DFT results

With r2SCAN+rVV10, we obtain for the reaction Si-CH3 + CH3OH → Si-OCH3 + CH4 of one molecule with one Si-CH3 bond in organosilica glass (SiCOH) with Si:CH3 = 3:2 (model composition Si27C18O45H54) (cleavage product of one typical scissile bond (1.83 Å), from attack at Si bearing 3 O and 1 C, leaving-group C attached to 3 H and 1 Si at 108°, 111° and 113° to the original bond) (remark: the glass is a bond-switching model) a Si···O separation of the attacked centre and the guest molecule's O of 1.62 Å.